Hf3Nb6Se [Cmcm, no. 63]; r²SCAN+rVV10; energy of formation: -0.21 eV/atom
CsLiAu2S2 [Cccm, no. 66]; DFT (PBEsol); energy of formation: -0.72 eV/atom
AgP2O6 [Pmc21, no. 26]; DFT (r2SCAN); energy of formation: -1.76 eV/atom
VCl2·2H2O [Cmcm, no. 63]; r²SCAN+rVV10; energy of formation: -1.29 eV/atom
TiI2F2 [Immm, no. 71]; r²SCAN+D4; energy of formation: -2.26 eV/atom
NaAlS2 [I-42d, no. 122]; DFT (r2SCAN); energy of formation: -1.43 eV/atom
LiTaMoO6 [P-421m, no. 113]; DFT (r2SCAN); energy of formation: -2.57 eV/atom
Co2U5O12 [P-1]; r²SCAN+U; energy of formation: -3.14 eV/atom
LiNi2OsO6 [Pmn21, no. 31]; DFT (r2SCAN); energy of formation: -1.28 eV/atom
SrCd2I6 [P-31m, no. 162]; r²SCAN+rVV10; energy of formation: -1.10 eV/atom
RaThBr6 [P42/mcm, no. 132]; r²SCAN+rVV10; energy of formation: -2.08 eV/atom
TiVMo2 [F-43m]; DFT (PBE); energy of formation: -0.07 eV/atom